Simulation summary

Task: estimate the r²SCAN+rVV10 result for MnSb3 (Im-3).
Answer: average Bader charge of Mn 0.61 e and average Bader charge of Sb -0.20 e

Task: estimate the r²SCAN+rVV10 result for Sc2H2BrCl3 (P3m1).
Answer: average Bader charge of Sc 1.89 e, average Bader charge of H -0.57 e, average Bader charge of Br -0.60 e and average Bader charge of Cl -0.68 e

Task: estimate the r2SCAN result for Rb2OsO2F4 (C2/m, monoclinic).
Answer: average Bader charge of Rb 0.92 e, average Bader charge of Os 2.68 e, average Bader charge of O -0.85 e and average Bader charge of F -0.70 e

Q: What does r²SCAN+rVV10 give for Y6Pt2Te3S (C2/m, monoclinic)?
A: The average Bader charge of Y is 1.76 e, the average Bader charge of Pt is -2.40 e, the average Bader charge of Te is -1.41 e and the average Bader charge of S is -1.56 e.

Task: estimate the r2SCAN result for ZrVB4 (P6/mmm).
Answer: average Bader charge of Zr 1.58 e, average Bader charge of V 1.34 e and average Bader charge of B -0.73 e

Task: estimate the r2SCAN result for Ba8MgAu2 (C2/m, monoclinic).
Answer: average Bader charge of Ba 0.73 e, average Bader charge of Mg -1.73 e and average Bader charge of Au -2.04 e

Q: What does r²SCAN+U give for Mn3O4 (Pbcm)?
A: The average Bader charge of Mn is 1.72 e and the average Bader charge of O is -1.29 e.

Task: estimate the r2SCAN result for Sc2AgSe (Cmcm).
Answer: average Bader charge of Sc 1.58 e, average Bader charge of Ag -1.60 e and average Bader charge of Se -1.55 e